We ran r2SCAN on an O atom (bonded to 1 In, 2 Ga and 1 Zn at 1.86 to 2.41 Å) in low-density amorphous InGaZnO4 (4.75 g/cm³) (no defects, quench #6) (remark: such values missed their lab check; a learned potential made the glass) and found that its ¹⁷O QCC (C_Q) is 2.81 MHz and its electric field gradient asymmetry parameter is 0.32.